Simulation summary

Compound; Space group; Theory; Bulk modulus [GPa]
Sr₂ScPd₄Sn₃; P4̄m2; r2SCAN; 81
Cr₂Pd₆Au; Fmmm; r2SCAN; 164